LiPd2Zn [Fm-3m] by DFT (PBEsol) → density of states N(E) averaged over approximately EF ± 0.2 eV 0.174 states/eV per atom, average electron speed at the Fermi level 10.28 10⁵ m/s
NiPt3Te4 [No. 69], (001) biaxial strain, ε = +2% by r2SCAN meta-GGA → density of states N(E) averaged over approximately EF ± 0.2 eV 0.132 states/eV per atom, energy difference ΔE with respect to the unstrained lattice 6.245 meV/atom, ⟨σ∥⟩ (tension positive) 1.960 GPa
YFe2 [Fd-3m] by DFT (PBEsol) → density of states N(E) averaged over approximately EF ± 0.2 eV 0.954 states/eV per atom, spin polarization near the Fermi level 0.66 %, largest on-site spin moment 1.696 μB [experimental value: ordered moment = 1.77 μB (MgCu2 type, for Fe)]
Ba2Sr2LiZn [Amm2], on the lattice of Ba2Ca2LiZn by BEEF-vdW → density of states N(E) averaged over approximately EF ± 0.2 eV 1.254 states/eV per atom
beta-molybdenum diboride by DFT (PBEsol) → density of states N(E) averaged over approximately EF ± 0.2 eV 0.308 states/eV per atom
CdAsI [P21/m], +1.5% biaxial strain in the (001) plane by r2SCAN+D3(BJ) → density of states N(E) averaged over approximately EF ± 0.2 eV 0.188 states/eV per atom, energy difference ΔE with respect to the unstrained lattice 2.100 meV/atom, ⟨σ∥⟩ (tension positive) 0.644 GPa
Ta2NbN3 [No. 174] by TPSS → density of states N(E) averaged over approximately EF ± 0.2 eV 0.107 states/eV per atom
Ge4SiC [No. 156] by DFT-LDA → density of states N(E) averaged over approximately EF ± 0.2 eV 0.134 states/eV per atom
Pd2CuSn [No. 123], at 4 GPa by DFT-LDA → density of states N(E) averaged over approximately EF ± 0.2 eV 0.393 states/eV per atom, average electron speed at the Fermi level 6.890 10⁵ m/s
Sc2TiO [No. 194], +2% biaxial strain parallel to (0001), zero out-of-plane strain by DFT (PBEsol) → density of states N(E) averaged over approximately EF ± 0.2 eV 0.882 states/eV per atom, energy difference ΔE with respect to the unstrained lattice 10.17 meV/atom, ⟨σ∥⟩ (tension positive) 5.282 GPa
ZrCdAl2 [No. 123], cell parameters taken from ZrGaAl2 by r2SCAN+rVV10 → density of states N(E) averaged over approximately EF ± 0.2 eV 0.234 states/eV per atom, average electron speed at the Fermi level 8.646 10⁵ m/s
Cu6InSn [No. 187] by GAM → density of states N(E) averaged over approximately EF ± 0.2 eV 0.319 states/eV per atom